Calculated properties

Task: estimate the PBE+D3(BJ) result for monoclinic SSeSn in #11.
Answer: lattice parameter a 8.792 angstrom, cell parameter along the b axis 3.750 angstrom, c lattice constant 8.798 angstrom, density 5.281 g/cm3, average distance from each atom to its closest neighbor 2.625 angstrom and ∠(a, c) of the conventional cell 95.04 deg

Q: What does PBE give for trigonal AlAsIn$_{2}$Sb$_{2}$ in #156?
A: The lattice parameter a is 4.493 angstrom and the c lattice constant is 11.01 angstrom.

Q: What does PBE+D3(BJ) give for MoSSe in P-3m1?
A: The lattice parameter a is 3.211 angstrom, the c lattice constant is 12.40 angstrom, the density is 6.211 g/cm3, the average distance from each atom to its closest neighbor is 2.444 angstrom and the average spacing between neighboring layers is 6.199 angstrom.

Task: estimate the PBE result for rhombohedral ordered Mg$_{0.75}$Zn$_{0.25}$O in #166.
Answer: lattice parameter a 3.019 angstrom and c lattice constant 59.20 angstrom

Task: estimate the PBE result for monoclinic scandium copper aluminum oxide ScCu$_{2}$AlO$_{4}$ in #10.
Answer: lattice parameter a 5.349 angstrom, cell parameter along the b axis 3.065 angstrom and c lattice constant 5.975 angstrom

Task: estimate the PBEsol result for Se$_{As}$ (next to 4 Ga) in monoclinic indium gallium arsenide InGa$_{2}$As$_{3}$ in #8 (+0.8% biaxial strain in the (10-10) plane (cubic {211}), 1 in 12 substituted).
Answer: lattice parameter a 7.145 angstrom, cell parameter along the b axis 4.137 angstrom, c lattice constant 10.17 angstrom, average nearest-neighbor distance at the 4-coordinate dopant site 2.596 angstrom and relative change in mean atomic volume 1.150 %

Q: What does PBE give for Ge$_{In}$ in rhombohedral indium gallium aluminum oxide InGa$_{2}$AlO$_{6}$ in #146 (1/4 substitution)?
A: The lattice parameter a is 5.120 angstrom, the c lattice constant is 13.81 angstrom, the average nearest-neighbor distance at the 6-coordinate dopant site is 2.115 angstrom and the relative change in mean atomic volume is -0.579 %.

Q: What does PBE give for alpha-Bi?
A: The lattice parameter a is 4.585 angstrom, the c lattice constant is 12.14 angstrom, the density is 9.419 g/cm3, the average distance from each atom to its closest neighbor is 3.108 angstrom and the minimum distance between any two atoms is 3.108 angstrom.
In the lab, Bi (R-3m) shows a = 4.535, c = 11.814 Å (A7, hexagonal axes) and a density of 9.8 g/cm³ (rhombohedral, 298 K).